Task: estimate the DD-PBE0 on HSE06 geometries result for Co on Al's site in wurtzite AlN (space group P63mc) (charge -1, spin 3/2, about C3v symmetry, nucleus: N with 4 Al at 1.89 to 1.90 Å, 3.09 Å from the atom with the most spin).
Answer: ¹⁴N Fermi contact hyperfine constant 0.66 MHz, ¹⁴N dipolar HFCC A_dip (A∥ = A_iso + 2A_dip) 0.30 MHz, ¹⁴N nuclear quadrupole coupling constant -0.02 MHz and site spin magnetisation (Voronoi-cell integration) 0.009 electrons

Q: What does ωB97M-V//r²SCAN+rVV10 give for N₂ on hydroxylated monoclinic HfO₂(001) with 7.6 bridging OH per nm² (molecularly adsorbed at 0.95 per nm²) (remark: not checked against measurements)?
A: The adsorption energy (negative if bound) is -0.24 eV.

Task: estimate the r2SCAN result for a free-standing 1.14 nm thick (001) film of TaP (space group I41md) (8 atomic layers, unlike faces with the top one Ta-terminated, with 9 Cl atoms/nm² adsorbed in an ordered layer on the top face).
Answer: separation of atomic planes 1 and 2 from the top after relaxation 0.954 Å, separation of atomic planes 2 and 3 from the top after relaxation 1.882 Å and separation of atomic planes 3 and 4 from the top after relaxation 0.971 Å

Task: estimate the PBEsol ΔSCF on r²SCAN+rVV10 geometries result for a Si atom (in Cl2Si; bonded to 2 Cl, and to C and Si of the surface) of reacted SiCl2 (turned into CH3Cl2Si (with CH3 from the slab, on Si)) on α-cristobalite SiO2(101) with 2.4 OSiMe3 and 2.4 OH per nm² (coverage 0.61 per nm²) (remark: not checked against measurements; one of several forms of this termination; other products may be lower).
Answer: silicon 2p3/2 core-electron binding energy shift (ΔCEBE) from Si bonded to 2 Cl in gaseous SiCl₂ -2.89 eV

Q: What does DD-PBE0 on HSE06 geometries give for a complex of a Ti substitutional on Ga and an Al substitutional on Ga in β-Ga₂O₃ (space group C2/m) (charge 0, spin 1/2, on the Ga site with 6 O at a mean 2.00 Å and the Ga site with 6 O at a mean 2.00 Å, about C1 symmetry, nucleus: Ga with 4 O at 1.83 to 1.86 Å, 3.46 Å from the atom with the most spin)?
A: The nuclear quadrupole coupling constant (NQCC) of gallium-69 is 15.0 MHz and the site spin magnetisation (Voronoi-cell integration) is 0.000 electrons.

Task: estimate the PBEsol result for polar o-Hf₀.₅Zr₀.₅O₂ with 3.12% of the cations replaced by Ba and 1.56% of the O sites left vacant as compensation (in-plane lattice fixed to the polar phase's (111) plane at -2% biaxial strain, most stable orientation of this phase, one Zr₁₆Hf₁₅BaO₆₃ special quasirandom structure) (remark: not checked against measurements).
Answer: minimum pseudocubic lattice parameter 5.004 Å, intermediate pseudocubic lattice parameter 5.047 Å and longest pseudocubic axis 5.215 Å

Q: What does ωB97X-D3(BJ) give for the saddle point for the gas-phase SiHFI₂ + HF → SiF₂I₂ + H₂ protonolysis reaction (on the singlet potential energy surface)?
A: The absolute value of the imaginary frequency is 1102 cm^-1, the r_Si–H (extra reactant–reactant bond) is 1.78 Å, the Mayer bond order (MBO) of the additional Si–H bond linking the reactants is 0.21 and the Hirshfeld charge of the first reactant fragment is 0.03 e.

Q: What does PBEsol give for W (space group Pm-3n) (A15 structure, in shear on (011) along [100], other stresses relaxed) (remark: not checked against measurements)?
A: The engineering shear strain γm corresponding to the stress maximum is 24.5 %.

Q: What does HSE06 on r²SCAN geometries give for ZnSe (F-43m) with Li replacing 3.12% of the Zn atoms (6.9×10²⁰ cm⁻³) (periodic charge-neutral doping, pristine r2SCAN lattice constants, SOC not included) (remark: not checked against measurements)?
A: The εv − εF is 0.145 eV and the EC − EF is 2.561 eV.

Task: estimate the r2SCAN result for the recoil ejection of H from the surface of InP(100)-(2×2), ending in P dimers with one H each (topmost H, bonded to 1 surface P atom, initial velocity along the outward normal, 1.39 nm² supercell, T = 0 K) (remark: on a coarse k-mesh that may miss the band edges).
Answer: theoretical band-gap energy of the slab before the impulse is applied 1.34 eV

Task: estimate the r2SCAN result for Pd at the Σ5 (001) twist grain boundary in fcc Rh (one solute atom per 0.72 nm²) (remark: this method missed its lab check).
Answer: minimum segregation energy over all sites, relative to a substitutional site in bulk Rh (negative if bound) -0.38 eV

Q: What does RPBE//r²SCAN+rVV10 give for the etch step (*Si)GeH2(OH) + H(g) → *Si• + GeH3(OH)(g) (H• breaking the last Ge-Si back bond, from the Ge side) on Si(111), with one H on each top Si atom (1.15 nm² cell) (remark: r2SCAN+rVV10 missed its lab check on barriers; a lower path may exist; for an etchant aimed at that atom, though a free one may go elsewhere; semilocal DFT tends to lower or remove radicals' barriers)?
A: The E_act (adsorbed reactants → TS) is 0.01 eV, the E(TS) − E(separated reactants) is 0.13 eV, the Ea,rev (from adsorbed products) is 1.18 eV and the overall energy barrier (largest increase from any state to a subsequent one, including desorption) is 0.13 eV.